Simulation summary

DFT-PBEsol predicts that B20 nickel monosilicide(201) surface (spin-paired calculation) has a surface energy of 1.11 J/m2.
DFT-PBEsol gives hexagonal tantalum vanadium silicide Ta2V3Si(10-12) surface (P6_3/mmc) a surface energy of 3.03 J/m2.
DFT-r2SCAN predicts that orthorhombic ordered Sc0.5Al0.5N(120) surface (Pna2_1) has a surface energy of 1.90 J/m2.
r2SCAN+rVV10 predicts that monoclinic tin selenide SnSe3(101) surface (P2_1/m) has a surface energy of 0.24 J/m2.
DFT-r2SCAN predicts that the (100) surface of Zn2GeAs4 (Pnma) has a surface energy of 0.55 J/m2.
DFT-r2SCAN gives the (201) surface of Ca8Mg8ZrO4(AsO4)7F8 (C2) (remark: may be polar) a surface energy of 0.74 J/m2.
DFT-r2SCAN predicts that AlB2-type Ni2Th(11-22) surface (spin-paired calculation) has a surface energy of 1.41 J/m2.
DFT-r2SCAN predicts that tetragonal ruthenium iridium boride Ru2IrB2(111) surface (P4/mbm) has a surface energy of 2.22 J/m2.